Calculated properties

Within LDA, Ti2VMoS8 (Pmm2) (remark: doubtful: it includes the strain energy of another functional's geometry) is found to have a heat of formation of -1.27 eV/atom.
Within HSE06+D3(BJ), Sn₂ZrS₄Se₂ (C2/m, no. 12) (remark: doubtful: it includes the strain energy of another functional's geometry) is found to have a heat of formation of -0.87 eV/atom.
Co₃Ag₂Cu₂ (I4mm, no. 107) was studied in SevenNet-l3i5 (machine-learned potential), where its heat of formation equals 0.21 eV/atom.
ScAg₅ (C2/m, no. 12) was studied in TM (remark: doubtful: it includes the strain energy of another functional's geometry), where its heat of formation equals -0.09 eV/atom.